DFT results

N dangling bond (two Si back-bonds) carrying added H in the interface region of Si<sub>3</sub>N<sub>4</sub> on polar Al<sub>0.25</sub>Ga<sub>0.75</sub>N, 3.4 Å inside the a-Si<sub>3</sub>N<sub>4</sub> layer, measured from interface 2 with the N-face (000-1) of Al<sub>0.25</sub>Ga<sub>0.75</sub>N by r2SCAN (remark: one site in one model; this method missed its lab check) → relaxed N-H bond length, charge 0 1.028 Å, ω<sub>e</sub> of the N-H stretch, charge state 0 3165 cm-1, anharmonic N–H stretch-mode frequency at charge state 0 2905 cm-1, harmonic ω(N-D) at charge state 0 2313 cm-1, anharmonic N-deuterium stretching vibrational frequency in the 0 charge state 2175 cm-1
Ga dangling bond (backed by two As and one O) with added NH2 near the interface of Al2O3 on cation-terminated In0.5Ga0.5As(001), interface 1 (cation-terminated upper (001) face of In<sub>0.5</sub>Ga<sub>0.5</sub>As under Al<sub>2</sub>O<sub>3</sub>), 0.4 Å into In<sub>0.5</sub>Ga<sub>0.5</sub>As by r2SCAN (remark: one site in one model; this method missed its lab check) → relaxed N-H bond length, charge 0 1.017 Å, ω<sub>e</sub> of the N-H stretch, charge state 0 3468 cm-1, anharmonic N–H stretch-mode frequency at charge state 0 3310 cm-1, harmonic ω(N-D) at charge state 0 2534 cm-1, anharmonic N-deuterium stretching vibrational frequency in the 0 charge state 2449 cm-1